Simulation summary

Within Boltzmann equation in PET-MAD, on a structure that the potential relaxed and DFT didn't, titanium(IV) carbonate (space group #205) (temperature: 300) is found to have an average κL at 300 K (MLIP, BTE) of 1.45 W/(m K), a largest eigenvalue of the κl tensor at 300 K (MLIP + BTE) of 1.45 W/(m K), a κL along the lowest-κ direction at 300 K (MLIP, BTE) of 1.45 W/(m K), a ratio of κL along the most conductive direction to that along the least conductive at 300 K (Boltzmann transport, ML interatomic potential) of 1.00, an average isotopically pure lattice thermal conductivity at 300 K (BTE, machine-learning potential) of 1.45 W/(m K) and a mean frequency-normalised phonon linewidth at 300 K from MLIP-based Boltzmann transport of 7.20 %.
Within the Boltzmann equation for a metal (r²SCAN, scaled by Ziman's formula, with PBEsol's spin-orbit correction), rock-salt hafnium monocarbide (space group #225) (spin-orbit: if heavy) is found to have a r2SCAN Ziman electron-phonon resistivity at 77 K, SOC-corrected where applicable of 1.09 μΩ cm.
Within r²SCAN, Mg3OSc6(10-11) (space group #166) is found to have a surface energy per unit area of 1.0 J m-2.
Within r²SCAN, DyPd12Th3 (space group #164) is found to have a ΔEf of -1.0 eV atom⁻¹.
Within r²SCAN+U, spinel CdFe2O4 (space group Fd-3m) is found to have a shear modulus of 51 GPa and a Young modulus of 139 GPa.
GeLi2MgTe4 (space group #82) was studied in HSEsol, where its ΔEf equals -0.7 eV atom⁻¹.
AgBiMg (space group #216) was studied in r²SCAN+rVV10, where its thermal-conductivity-weighted median phonon mean free path at 300 K from r2SCAN BTE calculations equals 28.6 nm and its r2SCAN BTE 4ph share of heat-carrying phonon scattering at T = 300 K equals 26.6 %.
Within r²SCAN, from the optical spectrum, C4NbZr3 (space group #166) is found to have a conduction-electron plasma energy of 4.22 eV.